DFT results

Task: estimate the r²SCAN+rVV10 result for CaLa2MgN (P4/mmm).
Answer: reflectance (450 nm) 48 %, reflectance (550 nm) 45 %, reflectance (633 nm) 45 % and reflectance (650 nm) 46 %

Task: estimate the r2SCAN result for Ni$_2$PdAl$_3$ (P4/mmm).
Answer: reflectance (450 nm) 41 %, reflectance (550 nm) 30 %, reflectance (633 nm) 38 % and reflectance (650 nm) 45 %